Q: What does DFT-PBE give for CuGaC₂O₆ (R3̄)?
A: The electron effective mass is 0.83 electron masses.

Task: estimate the DFT (LDA) result for AlCdInO4 (R3m).
Answer: electron effective mass 0.24 electron masses

Q: What does DFT-PBEsol give for Ta3NbO10 (Pmm2) (+2% biaxial strain in the (100) plane, other dimensions held)?
A: The electron effective mass is 0.55 electron masses.

Q: What does DFT (r2SCAN) give for ScInN₂ (R3̄m)?
A: The electron effective mass is 0.73 electron masses.

Q: What does DFT-PBE give for CdSiCS (P3m1) (remark: doubtful)?
A: The electron effective mass is 0.31 electron masses.

Task: estimate the PBEsol+D3 result for In₂Al₃As₄Sb (Cm) (on the lattice of Ga2Al3As4Sb) (remark: doubtful).
Answer: electron effective mass 0.09 electron masses

Q: What does rVV10 give for CaGeMoO6 (P312)?
A: The electron effective mass is 0.75 electron masses.

Q: What does DFT-PBE give for Sn3ZnO4 (Amm2)?
A: The electron effective mass is 0.37 electron masses.

Q: What does GFN1-xTB (tight binding) give for PbSi4C5 (I-4)?
A: The electron effective mass is 0.41 electron masses.

Q: What does DFT-PBEsol give for Ge₅SiN₈ (I4̄)?
A: The electron effective mass is 0.25 electron masses.

Q: What does DFT-PBE give for Mg₄HfSiO₈ (C2/m) (at 4 GPa)?
A: The electron effective mass is 0.43 electron masses.

Q: What does vdW-DF2 give for Pb₄SSe₃ (Pmm2)?
A: The electron effective mass is 0.16 electron masses.

Q: What does DFT-PBE give for LaYAl₂O₆ (P4/mmm)?
A: The electron effective mass is 0.52 electron masses.

Task: estimate the DFT-PBEsol result for ScGaAl2N4 (Cm) (at 7.5 GPa).
Answer: electron effective mass 0.30 electron masses

Q: What does DFT (r2SCAN) give for ScTaO4 (Cmc21) (remark: doubtful)?
A: The electron effective mass is 2.11 electron masses.

Q: What does GLLB-SC give for BiBr₃ (bismuth bromide) (P6₃22) (-4.5% biaxial strain in the (0001) plane, other dimensions held)?
A: The electron effective mass is 0.57 electron masses.